At the DD-PBE0 level, Ge<sub>2</sub>Bi<sub>2</sub>S<sub>2</sub>Te<sub>3</sub> in R3m shows a theoretical largest gap near E<sub>F</sub> of 0.587 eV and a theoretical energy separation between the highest filled and lowest empty states of 0.587 eV.